Computed values

Within r2SCAN, Ba2FeSnO6 (P4/mmm) (remark: doubtful) is found to have an electronic DOS in a window of about ±0.2 eV centered on the Fermi energy of 0.077 states/eV per atom and a spin polarization around the Fermi energy of 67.29 %.
HfZrTi2N4 (Cmmm) (+4.5% biaxial strain in the (001) plane) was studied in r2SCAN, where its electronic DOS in a window of about ±0.2 eV centered on the Fermi energy equals 0.460 states/eV per atom, its energy difference ΔE with respect to the unstrained lattice equals 69.80 meV/atom and its average of the two in-plane principal stresses (tension taken as positive) equals 21.71 GPa.